compound  space group  case  method  surface energy [J/m²]
O5 Sr1 Ti2(111)  #59  -  DFT-r2SCAN  0.91
La2 Ni2 Zn1(001)  #71  spin-unpolarized  DFT-r2SCAN  0.94
Gd3CuO6  P-1  (1-10) surface  r²SCAN+U  0.90
La4 S1 Sb3(111)  #13  -  DFT-r2SCAN  0.74